{"compound": "pristine CoSi₂(111) terminated by a complete Si–Co–Si triple layer", "system": "O atom (bonded to W, and to Si of the surface) of intact adsorbed WOCl4, areal coverage of 0.91 per square nanometer", "method": "r²SCAN+rVV10", "remark": "partly dissociated, with a bond stretched by over 18%; at best metastable, as a reacted form is lower", "d_O-W [Å]": 1.82, "bond length between adsorbate O and surface Si [Å]": 1.72, "height relative to the topmost heavy atom of the surface before adsorption [Å]": 1.6}